Computed values

Compound & Symmetry & Case & Theory & Result \\
\hline
SrLi2GeS2Se2 & #5 & -2% biaxial strain in the (001) plane & DFT (r2SCAN) & lowest optical phonon at the zone centre (negative if imaginary) 86.55 cm⁻¹; mean electronic relative permittivity 4.977; long-wavelength refractive index (mean over directions) 2.231 \\
Ba4Hf3O10 & #139 & - & r2SCAN+D3(BJ) & lowest optical phonon at the zone centre (negative if imaginary) 52.16 cm⁻¹; mean electronic relative permittivity 4.213; long-wavelength refractive index (mean over directions) 2.053; birefringence (extraordinary less ordinary index) 0.009 \\
BaPtCd3 & #107 & - & hybrid DFT (HSE06) & lowest optical phonon at the zone centre (negative if imaginary) 51.88 cm⁻¹ \\
Sc3AuGa3Si2 & #189 & - & DFT (PBEsol) & lowest optical phonon at the zone centre (negative if imaginary) 69.50 cm⁻¹; resistivity from phonons at 300 K (in the basal plane) 57.56 μΩ cm; resistivity from phonons at 300 K (along c) 125.6 μΩ cm; electron-phonon coupling constant λ 0.828; electrons' mean free path at 300 K 2.622 nm \\
Cd3Zn2Te5 & #160 & +3% uniaxial strain along [11-20], other dimensions held & DFT (PBEsol) & lowest optical phonon at the zone centre (negative if imaginary) 23.00 cm⁻¹ \\
ZrTiGe2 & #10 & - & PET-OMat-S (machine-learned potential) & lowest optical phonon at the zone centre (negative if imaginary) 83.23 cm⁻¹ \\
CaSnAs2 & I-42d & - & DFT (LDA) & lowest optical phonon at the zone centre (negative if imaginary) 60.01 cm⁻¹ \\
BaHgAsH & #129 & -0.5% biaxial strain in the (001) plane & PET-MAD-S 1.6 (machine-learned potential) & lowest optical phonon at the zone centre (negative if imaginary) 38.66 cm⁻¹ \\
HfZr2Pt3Sn3 & #38 & - & DFT (PBEsol) & lowest optical phonon at the zone centre (negative if imaginary) -61.48 cm⁻¹ \\
Be4Zn4S5Se3 & #156 & - & DFT (r2SCAN) & lowest optical phonon at the zone centre (negative if imaginary) 35.67 cm⁻¹; mean lattice thermal conductivity at 300 K 15.08 W/(m K); lattice thermal conductivity across the c axis at 300 K 17.79 W/(m K); mean lattice thermal conductivity at 300 K with a single isotope of each element 16.28 W/(m K) \\
AlB4P5 & R3m & - & DFT (PBEsol) & lowest optical phonon at the zone centre (negative if imaginary) 89.52 cm⁻¹ \\
CaSrSTe & #160 & - & DFT (r2SCAN) & lowest optical phonon at the zone centre (negative if imaginary) 104.9 cm⁻¹; mean electronic relative permittivity 5.151; long-wavelength refractive index (mean over directions) 2.269; birefringence (extraordinary less ordinary index) -0.023 \\